First-principles data

Crystal, System, Method, Remark, ΔH_298 with respect to the isolated reactants [kJ/mol]
encounter complex for gas-phase conversion of NbI₅ and Al(CH₃)₂Cl into NbClI₄ and Al(CH₃)₂I by ligand exchange, multiplicity: singlet, ωB97M-V//ωB97X-D3(BJ), not checked against measurements, -37.7
post-reactive complex in the gas-phase abstraction reaction of TaI₅ with GeH₃ to give TaI₄ and GeH₃I, doublet state, ωB97M-V//ωB97X-D3(BJ), not checked against measurements; strong spin-orbit coupling is left out, -143.0
the reactant complex of the gas-phase protolysis WO(OH)F3 + H2O → WO(OH)2F2 + HF, singlet, ωB97M-V//ωB97X-D3(BJ), not checked against measurements, -74.8
the reactant complex of the gas-phase silylation RhCl3 + SiHCl3 → Rh(SiCl3)Cl2 + HCl, singlet, PBE0-D3(BJ)//ωB97X-D3(BJ), not checked against measurements; a ground state's spin is unsure, -65.5